With Stillinger-Weber (force field), we obtain for ordered Zn0.5Cd0.5Se0.25Te0.75 in R3m (2 + 2 superlattice) a bulk modulus of 51 GPa. Calculations on ordered TaMo1.5W1.5 in Pmmm (1 + 1 superlattice) with PET-OMAD-S (machine-learned potential) yield a bulk modulus of 256 GPa. Calculations on the Nb-Mo-Al compound NbMo2Al in P4/mmm with PBEsol yield a bulk modulus of 208 GPa. Calculations on the Co-Pt compound Co3Pt in Pmmn with PET-OMat-S (machine-learned potential) yield a bulk modulus of 112 GPa.